Simulation summary

Cs3NaSi4 in Cmcm
functional: r²SCAN
CBM effective mass: 0.46 mₑ

La2CoSe in No. 63
functional: r2SCAN+rVV10
E_f: -1.07 eV/atom

YRh5Si2 in No. 71
functional: r²SCAN
unscreened plasma frequency: 4.22 eV
rms Fermi velocity ⟨v_F²⟩^(1/2): 4.39 ×10⁵ m/s
product of electrical resistivity ρ and carrier mean free path λ: 12.8 ×10⁻¹⁶ Ω m²
lowest free-carrier plasma energy: 3.66 eV
plasma frequency along the direction where it is highest: 4.49 eV
product of bulk resistivity and mean free path (ρ0λ) along the optimal axis: 11.4 ×10⁻¹⁶ Ω m²

Mg2Rh4GaGe in P4/mmm
functional: r²SCAN
mean atomic volume: 13.8 Å3/atom